Computed values

When NbTaLi₂O₆ (R3̄) is calculated with PBE, the average electron effective mass is 0.62 m_0. When Mn₃MgSe₄ (P4̄m2) is calculated with LDA, the average electron effective mass is 1.64 m_0. We ran PBEsol on HfSi₃O₈ (C222) (remark: doubtful) and found that its average electron effective mass is 0.45 m_0. When ordered GeSe₀.₅Te₀.₅ (Pmn2₁) is calculated with r2SCAN+rVV10, the average electron effective mass is 0.36 m_0. We ran LDA on GeSi₂ (P3̄m1) ((0001) plane strained biaxially by +2%) and found that its average electron effective mass is 0.27 m_0. We ran LDA (VWN) on YScN₂ (P3m1) (lattice parameters set to ScInN₂ values) and found that its average electron effective mass is 0.61 m_0. When GaB₅N₆ (P6̄2m) (-2.4% equibiaxial strain in (112̄0), other strain components zero) is calculated with r2SCAN+D3(BJ), the average electron effective mass is 0.69 m_0. We ran PBE on AlGaIn₂O₆ (R3) ((0001) plane strained biaxially by -1.6%) and found that its average electron effective mass is 0.22 m_0. In experiments on unstrained Te (P3121), the electron mass is 0.08 m_e. We ran r2SCAN on trigonal tellurium (P3₁21) ((0001) plane strained biaxially by -1%) and found that its average electron effective mass is 0.08 m_0. When SnTiCaSrO₆ (P4mm) is calculated with PBEsol (remark: doubtful), the average electron effective mass is 0.65 m_0. We ran PBEsol on orthorhombic zinc germanium nitride (applied [001]–[010] shear of +1.5%) and found that its average electron effective mass is 0.18 m_0. When Ga₂YBN₄ (P3m1) is calculated with LDA, the average electron effective mass is 0.24 m_0. When Zn₂Cd₂S₃Se (P3m1) is calculated with r2SCAN, the average electron effective mass is 0.16 m_0. We ran r2SCAN on zirconia (Pca2₁) ((001) plane strained biaxially by +1%) (remark: doubtful) and found that its average electron effective mass is 2.14 m_0. When SnCaNCl (R3m) is calculated with PBEsol, the average electron effective mass is 0.93 m_0. When InGaO3 (R3c) is calculated with AM05, the average electron effective mass is 0.18 m_0.